DFT results

- orthorhombic zirconium disilicide (Cmcm), Pt diffusion via vacancies, Si-site substitution with a V_Si partner, c < a < b setting: r2SCAN meta-GGA (remark: not checked against measurements) solute–vacancy binding energy (positive = attractive) -0.27 eV